First-principles data

| Compound | Space group | System | Method | Remark | Result |
|---|---|---|---|---|---|
| wurtzite BeO | P63mc | Ag migration by the interstitial mechanism, path: the lowest for long-range travel within one plane, charge 0 | r²SCAN | a rival form or path lies close; the supercell may bias an open shell's anisotropy; not checked against measurements | energy barrier to migration with the cell volume changed hydrostatically by -1.5% 1.675 eV; energy barrier to migration with the cell volume changed hydrostatically by +1.5% 1.520 eV; activation energy for migration under -2% biaxial strain in the (001) plane 1.803 eV; activation energy for migration under +2% biaxial strain in the (001) plane 1.205 eV; migration energy at -1% strain under uniaxial stress along [100], most favorable orientation 1.585 eV; migration energy at +1% strain under uniaxial stress along [100], most favorable orientation 1.471 eV |
| SnO$_2$ (P42/mnm) at a substitutional I doping level of 5.7×10²⁰/cm³ (1.04% of O positions) | - | neutral dopant array, unrelaxed cell (undoped r2SCAN lattice), site symmetry m, SOC off | LAK on r²SCAN geometries | not checked against measurements; another form is close in energy, and other methods may prefer it | computed ⟨E⟩ − E$_v$ of the impurity band in the bandgap 0.21 eV; computed lowest energy of the dopant-induced band in the gap, referenced to the top of the valence band 0.19 eV; computed upper edge of the in-gap impurity band relative to the VBM 0.24 eV; filling factor of the impurity band within the energy gap 100 %; proportion of the impurity-induced gap states residing on iodine 34 %; combined contribution of the sites adjacent to the I dopant to the in-gap defect band 2 % |
| Q³ α-cristobalite SiO$_2$(101) surface (4.9 SiOH nm⁻²) | - | band of the Si-O stretch of OH bonded to Si (one mode per cell) at the reacting site after the step O-SiMe3* + InMe3 → O-InMe2* + SiMe4 (earlier: SiMe3(NMe2) binds at O-H and loses NMe2 as HNMe2), in-plane cell area of 1.6 nm² | GGA-PBEsol | not checked against measurements; another conformer than in r2SCAN+rVV10; the product may have lower forms | integrated IR absorption intensity per cell, polarised along the surface normal 29 km/mol |
| [Ce(H$_3$SiO$_4$)(OH)(H$_2$O)$_6$]²⁺(aq) | - | square antiprismatic, singlet, ligand bound by 1 O, protonated at O ×3; ligand, in any protonation state: silicate | ωB97M-V/SMD//B3LYP-D4 with no outer waters | - | Wiberg bond order between cerium and the coordinating oxygen of the ligand 1.00; WBO(Ce–OH) 1.27; Ce–O$_w$ Wiberg bond index (min) 0.32; largest Ce–O(water) Wiberg bond index 0.36 |